r2SCAN predicts that NaLi₂TaO₄ (No. 15) has a magnetic moment of 0.00 μB/atom.

r2SCAN gives KGdRu₃Si₂As (No. 129) (remark: the magnetic order is undecided) a magnetic moment of 0.90 μB/atom.

r2SCAN+rVV10 predicts that Ba₃GeO (No. 167) has a magnetic moment of 0.00 μB/atom.

r2SCAN gives Se2S (C2) a magnetic moment of 0.00 μB/atom.

r2SCAN predicts that CdBe₂S₃ (No. 36) has a magnetic moment of 0.00 μB/atom.

r2SCAN gives BCN (No. 9) a magnetic moment of 0.00 μB/atom.

r2SCAN predicts that TlPb3HfNb3O13 (R3) has a magnetic moment of 0.00 μB/atom.

r2SCAN predicts that Bi₂Ge₂O₇ (No. 227) has a magnetic moment of 0.00 μB/atom.

r2SCAN+rVV10 predicts that Zn2TaN3 (Cmc21) has a magnetic moment of 0.00 μB/atom.

r2SCAN+rVV10 gives TlGa₁₁Sb₁₂ (No. 156) a magnetic moment of 0.00 μB/atom.

r2SCAN gives γ-GeSi₂N₄ a magnetic moment of 0.00 μB/atom.

r2SCAN gives FeAs3 (P21/c) a magnetic moment of 0.00 μB/atom.